Task: estimate the rev-vdW-DF2 result for the reaction Al(CH3)2Cl* → Al(CH3)Cl* + CH3* on Al-terminated θ-CuAl2(001) precovered with 2.2 acac per nm² (1.83 nm² cell, acac: acetylacetonate) (remark: the layer has a lower arrangement that the search missed; the surface itself rearranges).
Answer: d(Al–C) at the transition state for the bond being cleaved 2.52 angstrom, magnitude of the imaginary vibrational wavenumber at the saddle point, slab kept rigid 138 cm^-1, net charge on the adsorbate at the saddle point (Bader partitioning) -0.52 e and zero-point energy correction to the forward activation energy -0.01 eV

Q: What does HSE06 on r2SCAN geometries give for an H atom (of a hydroxyl; nearest O at 0.966 and 2.64 Å; its O has In at 2.17 Å (which has 6 O), In at 2.27 Å (5 O); H at 1.98 Å) at an O vacancy holding two H (charge +2; as one H on metal and a hydroxyl; the missing O was bonded to 2 In and 1 Ga; nearest metals Ga at 1.8 Å, In at 2.2 Å, In at 2.4 Å, Ga at 3.4 Å and Zn at 3.5 Å) in a-InGaZnO (In:Ga:Zn = 3:1:2) (remark: such values missed their lab check, which had only other elements; a learned potential made the glass)?
A: The ²H quadrupolar coupling constant (C_Q) is 0.306 MHz and the electric field gradient asymmetry parameter is 0.03.

Q: What does RPBE on r2SCAN+rVV10 geometries give for single Ru atom on unsupported 1H-phase MoS$_{2}$ monolayer with one Mo atom removed (remark: not checked against measurements; a trap on the path costs more to leave; leaving the opening costs more)?
A: The out-of-plane migration barrier through the layer from the landing site is 0.22 eV.

Task: estimate the PBEsol ΔSCF on r2SCAN geometries result for the Sn$_{Si}$-F$_{i}$ associate in diamond cubic silicon [Fd$\bar{3}$m, cubic] (charge -1, atom: F with 1 Si at 1.82 Å, part of the defect) (remark: such values missed their lab check, which had only other elements; one k-point can split like atoms by about 0.3 eV).
Answer: ΔE$_{B}$(F 1s) relative to F_i (q = +1) -3.97 eV

Q: What does scalar-relativistic MP2 give for a free pair of neutral chlorine and nickel atoms (lowest electronic state found, head-on collision, by centre-of-mass energy) (remark: not checked against measurements)?
A: The r$_{min}$(E = 1000 eV) is 0.4842 angstrom and the r$_{min}$(E = 3000 eV) is 0.3245 angstrom.

Q: What does RPBE on r2SCAN geometries give for Hf dissolved in copper [Fm$\bar{3}$m, cubic] (remark: the same calculation in r2SCAN missed its lab check on differences between solutes)?
A: The activation energy for vacancy-mediated diffusion at equilibrium, referenced to the most stable site is 1.39 eV.

Task: estimate the PBE0-D3(BJ)/SMD//B3LYP-D4 result for the aqueous cleavage of the Si-N bond of Si(OH)-NH at a corner of the cage Si4(NH)6, whose other corners bear H (a cluster model of silicon nitride) by HF (3 further explicit waters, etchant at 1 mol/L, associative path) (remark: this method missed its lab check; ωB97M-V's Si-N barriers are far below those from measured etch rates).
Answer: Gibbs free energy of activation ΔG‡ at 25 °C for the greatest climb from the reactants or any previously reached minimum 25.3 kJ mol⁻¹ and common logarithm of the transition-state theory (TST) rate per bond per second in 1 molar etchant at 25 °C 8.4

Q: What does transition-state theory on rev-vdW-DF2//r2SCAN+rVV10 give for Mo(CO)6 adsorbed on a full inhibitor layer of methanesulfonic acid (bound by MeSO3H → CH3SO3* + ½ H2; 6.1 per nm²) on bare W(110) (1.48 nm² cell, gas at 10 Pa) (remark: not checked against measurements; with estimated vibrations)?
A: The log10(θ) at adsorption-desorption equilibrium for the intact molecule, 250 °C, reactions ignored is -10.6.

Q: What does r2SCAN + T-matrix and Boltzmann transport give for Al on In's site in wurtzite InN [P63mc] (neutral, 1e20 defects/cm³) (remark: this method missed its lab check)?
A: The mode-averaged phonon-defect scattering rate at 0.5 THz with only the interatomic force constants (IFCs) perturbed is 0.0084 ns⁻¹, the mode-averaged phonon-defect scattering rate at 1 THz with only the interatomic force constants (IFCs) perturbed is 0.13 ns⁻¹, the mode-averaged phonon-defect scattering rate at 1.5 THz with only the interatomic force constants (IFCs) perturbed is 0.71 ns⁻¹, the mode-averaged phonon-defect scattering rate at 2 THz with only the interatomic force constants (IFCs) perturbed is 2.4 ns⁻¹, the mode-averaged phonon-defect scattering rate at 3 THz with only the interatomic force constants (IFCs) perturbed is 26 ns⁻¹ and the mode-averaged phonon-defect scattering rate at 4 THz with only the interatomic force constants (IFCs) perturbed is 40 ns⁻¹.

Task: estimate the r2SCAN result for an O atom (bonded to 1 In and 2 Ga; 3.86 Å from the defect) at an O vacancy (charge +2; the missing O was bonded to 2 In and 1 Zn; nearest metals Zn at 2.1 Å, In at 2.2 Å, In at 2.4 Å, Ga at 3.1 Å and Ga at 3.4 Å) in amorphous InGaZnO4 (remark: such values missed their lab check; a learned potential made the glass).
Answer: C_Q (e²qQ/h) of ¹⁷O 5.41 MHz and electric field gradient asymmetry parameter 0.57

Task: estimate the ωB97M-V//ωB97X-D3(BJ) result for the gas-phase dissociative ionization e⁻ + Ta(NtBu)F2 → TaF2⁺ + NtBu + 2 e⁻ (remark: not checked against measurements).
Answer: thermodynamic threshold (T = 0 K) 13.93 eV

Q: What does RPBE//PBE0-D3(BJ) give for the gas-phase reaction ZrCl3 → ZrCl2 + Cl (remark: not checked against measurements; a ground state's spin is unsure)?
A: The heat of reaction, ΔH, at 298 K is 491.5 kJ mol⁻¹.

Task: estimate the transition-state theory on rev-vdW-DF2//r2SCAN+rVV10 result for the reaction HfCp2Me2 → HfC12H16* (in which its Hf-C bond parts; HfCp2Me2 = bis(cyclopentadienyl)dimethylhafnium) on model native oxide of Mo: a-MoO$_{3}$, 4.1 OH nm⁻² (1.46 nm² cell, gas at 10 Pa) (remark: this method missed its lab check on sticking probabilities; a spin crossing wasn't calculated; an upper limit; no saddle was found; one patch of a glass that a learned potential made).
Answer: decadic logarithm of the reaction probability per incident molecule at 250 °C 0.0

Task: estimate the r2SCAN+rVV10 result for wurtzite GaN doped with 8.33% Nd on the cation sites (stress-free, one quasi-random Ga44Nd4N48 cell, single domain).
Answer: clamped-ion e33 -0.91 C/m2, e33, ionic part 1.87 C/m2 and clamped-ion C33 419 GPa

Task: estimate the ωB97X-D3(BJ) result for gaseous NbOCl3⁻ (doublet, anion of: trichlorooxoniobium).
Answer: charge on the Nb atom from Hirshfeld population analysis (HPA) 0.58 e, charge on the O atom from Hirshfeld population analysis (HPA) -0.46 e, minimum Hirshfeld charge on a single Cl atom -0.38 e, highest Hirshfeld charge on any Cl atom -0.35 e, Hirshfeld atomic spin population of niobium 0.83 and Hirshfeld atomic spin population of oxygen -0.02

Q: What does optB88-vdW//r2SCAN+rVV10 give for the reaction [C6H6N]* + HfCl4 → Cl* + [C6H6N]HfCl3 at a full inhibitor layer of aniline (bound by aniline + OH* → C6H6N* + H2O; 4.2 per nm²) on amorphous HfO$_{2}$ film surface with an areal OH density of 6.7/nm² (1.19 nm² cell) (remark: not checked against measurements; from a constrained structure, not a true saddle; one patch of a glass that a learned potential made)?
A: The E$_{TS}$ − E(separated reactants) is 0.54 eV and the transition-state energy relative to the adsorbed state is 1.18 eV.

Q: What does transition-state theory on ωB97M-V//r2SCAN+rVV10 (no better than guessing on published processes) give for the initial uptake of tetrakis(dimethylamido)hafnium after the inhibitor butanethiol (100 Pa; a full layer wherever it stays) on Si0.5Ge0.5(100)-(2×1), with one H on each dimer atom versus amorphous HfO2 with 6.7 OH per nm² (precursor at 10 Pa) (remark: r2SCAN+rVV10 missed its lab check on sticking probabilities; first steps on ideal surfaces, not a film's selectivity; one patch of a glass that a learned potential made; the limits are for a further step that takes 1 s or no time; this approach missed its lab check on selectivity; uptake on H-terminated SiGe may be too low; uptake on HfO2 may be too low)?
A: The lower bound on the uptake rate ratio of hydrogen-terminated SiGe to HfO$_{2}$ at 250 °C (in orders of magnitude) is -4.8, the lower bound on the uptake rate ratio of hydrogen-terminated SiGe to HfO$_{2}$ at 350 °C (in orders of magnitude) is -5.0, the high end of the range of log10 uptake rate ratios for H-capped SiGe over HfO$_{2}$ at 250 °C is -1.9 and the high end of the range of log10 uptake rate ratios for H-capped SiGe over HfO$_{2}$ at 350 °C is -0.8.

Q: What does PBE0-D3(BJ)//ωB97X-D3(BJ) give for the gas-phase reaction e + RuCl2(CO)4 → RuCl(CO)4 + Cl⁺ + 2e (remark: not checked against measurements)?
A: The thermodynamic threshold (T = 0 K) is 16.01 eV.

Task: estimate the r2SCAN result for the point defect Ag$_{i}$ in beta-silicon nitride (charge +1) (remark: such values missed their lab check; the frozen core may make Si's shifts 10 to 20% too large).
Answer: Si 2p binding-energy shift from the defect-free crystal in the initial-state approximation (average of 3 atoms 2.7 Å from the defect center) 0.68 eV and Si 2p binding-energy shift from the defect-free crystal in the initial-state approximation (average of 3 atoms 3.1 Å from the defect center) 0.60 eV

Q: What does B2GP-PLYP-D3(BJ)//ωB97X-D3(BJ) give for the gas-phase dissociation InMe(OiPr) → In(OiPr) + CH3 (remark: not checked against measurements)?
A: The bond strength (BDE, 0 K) is 0.54 eV.

Task: estimate the harmonic transition-state theory on rev-vdW-DF2 result for the reaction Rh(CH3C(O)CHC(CH2)O)(acac)* → Rh(acac)* + CH3C(O)CHC(CH2)O* on Si-terminated MnP-type RhSi(011) (axes b < a < c) (acac: acetylacetonate) (remark: this method missed its lab check on barriers; the surface itself rearranges; the saddle is mainly another motion than the bond's breaking).
Answer: decadic logarithm of the forward rate coefficient in s⁻¹ at 200 °C 10.6, decadic logarithm of the forward rate coefficient in s⁻¹ at 300 °C 10.8, decadic logarithm of the forward rate coefficient in s⁻¹ at 400 °C 11.0 and log10 of the reverse rate coefficient in s⁻¹ per surface site at 300 °C, for unit coverages of the reacting species -0.3

Task: estimate the r2SCAN result for C on O's site next to interstitial F in α-quartz SiO2 [P3221] (charge +1, C1 symmetry, local vibrational mode: the highest of 2, mainly a stretch of F-C) (remark: its lab check passed, but had no case like this).
Answer: ¹²C→¹³C isotope shift of the harmonic frequency for the defect's C atom -31.7 cm^-1

Q: What does HSE06 give for P on C's site next to a vacancy of C in 4H-SiC [P63mc] (4H polytype, charge +2, spin 1/2, on the quasi-cubic site of C and the quasi-cubic site of C, about C1 symmetry, nucleus: Si with 2 C at 1.87 Å, 1 P at 2.21 Å and 1 Si at 2.63 Å, 3.23 Å from the atom with the most spin) (remark: the isotropic part lacks core polarization)?
A: The eigenvalue of A(²⁹Si) closest to zero is -143 MHz, the median-magnitude eigenvalue of A(²⁹Si) is -143 MHz and the ²⁹Si A-tensor eigenvalue of greatest magnitude is -188 MHz.

Q: What does r2SCAN give for the Ga$_{Si}$-Vac$_{Si}$ associate in zinc-blende SiGe (an ordered alloy, net spin 0 μB at charge +1 and 1 μB at charge 0) (remark: the same atoms are lower as another defect; one charge would lose its carrier to a band; such values missed their lab check)?
A: The Franck–Condon relaxation energy in charge state +1 after a vertical transition from charge state 0 is 0.05 eV, the Huang–Rhys factor in charge state +1, starting from the geometry of charge state 0 is 7.7, the effective phonon energy at charge +1, +1/0 configuration coordinate is 6 meV, the Franck–Condon relaxation energy in charge state 0 after a vertical transition from charge state +1 is 0.08 eV, the Huang–Rhys factor in charge state 0, starting from the geometry of charge state +1 is 12 and the effective phonon energy at charge 0, +1/0 configuration coordinate is 6 meV.